DFT results

SrAu2P (I-4m2), (1 0 0)-oriented surface, 4.3 Å film by BEEF-vdW -> vacuum work function 3.89 eV
Ti3AgCu4 (Pmm2), neutral Cu_Ag, 32-atom cell by r2SCAN meta-GGA -> mean outward NN displacement Δr around the defect -0.054 Å, largest displacement magnitude among host-lattice atoms 0.084 Å
ScRuIn (P-62m), (10-10) surface, 4.4 Å film by r2SCAN meta-GGA -> avg. NN distance rNN 2.598 Å, separation of the film's two opposite outermost atomic planes 3.662 Å, closest atom–atom distance 2.550 Å
KLiMgO2 (C2/m), (110) surface, 9.5 Å film by r2SCAN meta-GGA -> E_surf 1.32 J/m^2
Ru5Si3 (Pbam), Sn_Ru (next to 8 Ru and 6 Si), 1 in 20 by SCAN -> electronic density of states near the Fermi level (within about 0.4 eV) 0.555 states/eV per atom
CaLa2Ag6 (P6/mmm), Zr_La, 1 in 6 by DFT (PBEsol) -> substitutional energy 1.05 eV
Al2BP3 (Imm2), (1 0 0)-oriented surface, 9.0 Å film by r2SCAN+D3(BJ) -> electron affinity (EA) 4.58 eV
SrAu2Ga2Sn (P-3m1) by PET-OMat-S (machine-learned potential) -> cell volume per atom 23.1 Å^3/atom
Nb5GaSb2 (C2/c), Zn_Ga, 1 in 4 by DFT (PBEsol) -> unit-cell edge length a 11.71 Å, cell parameter along the b axis 10.50 Å, cell length c 5.171 Å, mean dopant-site bond length (CN = 10) 2.721 Å, atomic volume change ΔΩ/Ω0 -0.123 %
Cs2CdGeTe4 (I-42m), (1 0 0)-oriented surface, 4.5 Å film by HSE06 hybrid DFT -> electron affinity (EA) 3.24 eV
LiSrCuF6 (P312), Br_F, 1 in 18 by LDA+U -> net spin magnetisation per cell 6 Bohr magnetons, highest spin magnetic moment among all atomic sites 1.104 Bohr magnetons
CaLa2P (R-3m), (11-20)-oriented surface, 4.0 Å film by HSE06 hybrid DFT -> vacuum work function 2.44 eV